Calculated properties

[r²SCAN] monoclinic Sr2LaYAg2Se6 in Cm, monoclinic (remark: doubtful): ε_∞ (isotropic average) = 6.708, mean long-wavelength refractive index = 2.590